Calculated properties

Compound  Case  Theory  Remark  Result
an O vacancy with added N near the interface of amorphous Al2O3 on amorphous InGaZn4O7  1.9 Å into the amorphous Al2O3 from interface 1  HISS  one site in one model; a lower structure may be missing; includes a wider rearrangement of the stack; its depth differs with its charge; not checked against measurements  N binding energy at fixed charge state q = +2 (free-atom reference, positive = bound) 0.49 eV
complex of one oxygen vacancy and one added nitrogen atom near the boundary between an amorphous Al2O3 film and bixbyite-phase In2O3(001)  5.2 Å from interface 1 on the amorphous Al2O3 side  r2SCAN  one site in one model; a nearby site is lower; a lower state of another sort isn't counted; a lower structure may be missing; not checked against measurements  BE w.r.t. free N atom (positive = bound, E_F at bixbyite In2O3 CB edge) 5.41 eV